First-principles data

Crystal	Space group	System	Method	Remark	Result
perovskite SrOsO₃	No. 62	-	r2SCAN	-	transport spin polarization for the optimal current direction 0.0 %; maximum altermagnetic splitting ΔE_max 0.00 eV; average AM spin splitting 0.000 eV; energy by which the lowest altermagnetic ordering is favored over its best non-AM competitor -42.9 meV per magnetic atom
K₃NaO₂	No. 166	-	HSE06	-	formation energy from the elements -1.0 eV atom⁻¹
4H-barium manganite	No. 194	-	HSE06	-	calculated band gap 3.5 eV
VRe3	Ama2	no spin	PBE	-	formation energy from the elements -0.1 eV atom⁻¹
Gd₃AgGa₅	No. 189	-	r2SCAN	-	cell volume per atom 21 A^3/atom
Eu₂Ir₂Sn	No. 65	-	r2SCAN	-	magnetization M 0.0 μB per atom
LiZn2AlS4	Pmn21	-	G0W0 with the Wannier-Mott model (from r2SCAN)	with the Wannier-Mott model standing in for that equation	calculated optical gap E_opt from G_0W_0 plus the Bethe-Salpeter equation 4.64 eV
TaPt₃	No. 221	-	PBE	-	theoretical density 19.90 g/cm^3; E_coh 6.73 eV atom⁻¹; electronic density of states at the Fermi level N(EF) 1.40 per eV per atom
K₃RuO₄	No. 121	-	r2SCAN	-	calculated band gap 0.9 eV
Na₂SnSe₂S	No. 9	-	r2SCAN+rVV10	-	magnetization M 0.0 μB per atom
2H-molybdenum(IV) sulfide	-	-	G₀W₀@r2SCAN	-	minimum direct gap from r²SCAN-based G₀W₀ 2.09 eV; energy of the minimum direct gap above Eg in r²SCAN-based G₀W₀ 0.67 eV
Fe2In2O5(OH)2	P-3m1	-	r2SCAN	-	formation energy from the elements -1.5 eV atom⁻¹
Na4PdAuH4	P4/mmm	wavelength: 633, thickness: 10	r2SCAN, from the optical spectrum	-	intraband plasma frequency 4.03 eV
Ni₅ZnGaGe	No. 25	-	r2SCAN	-	G-modulus 50 GPa; elastic modulus (E) 138 GPa
Nd₃Pt₃Bi₄	No. 160	-	r2SCAN	4f moments left out	magnetization M 0.0 μB per atom
La₆Mg₇Ag₅	No. 189	-	r2SCAN	-	magnetization M 0.0 μB per atom
BaTa₂O₆ (barium metatantalate)	No. 55	-	r2SCAN	-	formation energy from the elements -3.3 eV atom⁻¹
Tl₃Cu₃Nb₂S₈	No. 5	-	r2SCAN+rVV10	-	magnetization M 0.0 μB per atom
shandite-type Ni₃In₂S₂	-	-	r2SCAN	-	theoretical density 6.94 g/cm^3; E_coh 4.01 eV atom⁻¹; electronic density of states at the Fermi level N(EF) 0.42 per eV per atom
CsReI₂Cl₂	No. 15	-	r2SCAN	-	formation energy from the elements -0.8 eV atom⁻¹
OsO₂F	No. 14	-	r2SCAN+rVV10	-	calculated minimum direct energy gap 0.51 eV
KScBr₄	No. 15	-	r2SCAN	-	formation energy from the elements -2.0 eV atom⁻¹
Cs3Mo2Br9	R3m	-	r2SCAN	-	formation energy from the elements -1.4 eV atom⁻¹
KFeOF₂	No. 8	-	r2SCAN+U	-	largest atom-resolved magnetic moment 3.80 μB; saturation magnetisation μ_0M_s 0.00 T; energy of the lowest non-ferromagnetic order relative to the ferromagnetic state -267 meV per magnetic atom